V₄InGa in C2/m was studied in r2SCAN+SOC, where its D(E) averaged from about 0.2 eV below to about 0.2 eV above EF equals 0.748 states/eV per atom.

TaTiB₄ in Pmmm (superlattice period 1 + 1) was studied in HSE (remark: doubtful: it includes the strain energy of another functional's geometry), where its formation energy from the elements equals -0.97 eV per atom.

Within HSE, MgCd₄Te₅ in R3m is found to have a computed smallest direct gap of 1.718 eV.

SrNiAuAg in R3m was studied in HSE, where its lowest optical phonon frequency at Γ (imaginary shown as negative) equals 64.30 cm^-1.

Cd2GeO4 in C2/m (on the lattice of Cd2SnO4) was studied in GGA-PBEsol, where its computed smallest direct gap equals 0.429 eV.

Ga₃AlP₂Sb₂ in P3m1 was studied in GGA-PBEsol, where its bulk modulus B0 equals 64 GPa.

Experimentally, SiO2 (amorphous, fused quartz) at ambient pressure has a density of 2200 kg/m³, or 2.2 g/cm³ (298 K). Within r²SCAN, pyrite-type SiO2 in Pa-3 (at 1.5 GPa) is found to have a unit-cell edge length a of 4.437 Å, a ρ_calc of 4.569 g cm⁻³, a nearest-neighbor distance averaged over all atoms of 1.813 Å, a shortest Si–X distance (X in the first shell) of 1.813 Å, a d_max from Si to its first coordination shell of 1.813 Å and a volumetric change of -0.423 %.

Within PET-MAD-S 1.6+D3(BJ) (machine-learned potential), MgAl2Se4 in P-42m is found to have a bulk modulus B0 of 46 GPa.

NiZnAl₄ in I4₁/amd was studied in r²SCAN, where its V/N equals 16.0 Å³/atom.

Within r2SCAN+SOC, LaZnGa₂ in R3̄m (remark: doubtful: it includes the strain energy of another functional's geometry) is found to have a formation energy from the elements of -0.56 eV per atom.

Within r²SCAN, Ca₂NH in P3̄m1 is found to have a formation energy from the elements of -0.87 eV per atom.

Mo₃RuCN₃ in Pm was studied in HSE, where its V/N equals 10.0 Å³/atom.

Within PET-OMAD-S (machine-learned potential), Ga₄NPAs₂ in P4̄m2 is found to have a V/N of 18.7 Å³/atom.

Zn8SnGe3O16 in Cm was studied in rigid-ion Morse (force field) (remark: doubtful: the cell isn't fully relaxed), where its GH equals 71.30 GPa, its polycrystalline Young's modulus (Hill) equals 184.9 GPa, its highest Gamma-point phonon wavenumber of the calculated cell equals 885.4 cm^-1, its Poisson's ratio νH in the Hill approximation equals 0.297, its longitudinal wave speed cL in a polycrystal equals 6.262 km s⁻¹ and its transverse sound velocity vt of the polycrystalline aggregate equals 3.365 km s⁻¹.

Within TM, WMo₂ in P1̄ is found to have a D(E) averaged from about 0.2 eV below to about 0.2 eV above EF of 0.549 states/eV per atom.

Within GGA-PBEsol, LaAuPd₂ in R3m (in the LaAuCu₂ lattice) is found to have a lowest optical phonon frequency at Γ (imaginary shown as negative) of 51.20 cm^-1.

Within MACE-MPA-0 (machine-learned potential), InSb-IV in Cmcm (remark: doubtful: it relaxed to a cell whose proportions differ from the given one's by over 8%) is found to have a lowest optical phonon frequency at Γ (imaginary shown as negative) of 15.15 cm^-1.

Mn3FeNi2 in P4/mmm (+1.5% biaxial strain in the (110) plane) was studied in GGA-PBEsol, where its D(E) averaged from about 0.2 eV below to about 0.2 eV above EF equals 0.936 states/eV per atom, its spin polarization near the Fermi level equals 6.18 %, its largest on-site spin moment equals 3.439 μB, its E_strain equals 5.161 meV per atom and its mean in-plane stress σ∥ (positive = tensile) equals 4.915 GPa.

Within rVV10, Ge2SeS in Pmc21 is found to have a V/N of 23.6 Å³/atom.

Within r²SCAN, W₃Mo₃Al₂C₄ in P3m1 is found to have a formation energy from the elements of 0.03 eV per atom.

Within GGA-PBEsol, MnAuGa in P6₃/mmc is found to have a formation energy from the elements of -0.09 eV per atom.

Within r²SCAN, Gd₃PdRh₅In₃ in Imm2 is found to have a D(E) averaged from about 0.4 eV below to about 0.4 eV above EF of 0.527 states/eV per atom, a spin polarization near the Fermi level of 3.96 %, a highest Gamma-point phonon wavenumber of the calculated cell of 169.7 cm^-1 and a largest on-site spin moment of 7.090 μB.

NaPbIrH₆ in P3m1 was studied in WC, where its V/N equals 11.2 Å³/atom.

Within r²SCAN, NaCdP in P4/nmm is found to have a computed bandgap of 0.76 eV.

inverse Heusler Fe₂CoSi ((001) plane strained biaxially by -0.75%) was studied in LDA, where its V/N equals 10.3 Å³/atom.

Sc2S3 in C2/c was studied in r²SCAN, where its V/N equals 21.3 Å³/atom.

Hg2MnZnS2Se2 in Cm was studied in optB88-vdW (remark: not the ground state; doubtful: it includes the strain energy of another functional's geometry), where its formation energy from the elements equals -0.38 eV per atom.

Within PET-MAD-S 1.6 (machine-learned potential), InB₄NSb₄ in R3m is found to have a bulk modulus B0 of 97 GPa.

Within PET-MAD-S 1.6 (machine-learned potential), AuAg₃ in Fmmm is found to have a V/N of 17.6 Å³/atom.

Within MACE-MPA-0 (machine-learned potential), ScTaAg8 in P4/m is found to have a V/N of 17.9 Å³/atom.

Within GGA-PBEsol, TiNb₃Co₄Ni₂Al₂ in Cm is found to have a V/N of 12.9 Å³/atom.

TaMo₂S₂Se₄ in P3m1 was studied in rVV10, where its V/N equals 20.8 Å³/atom.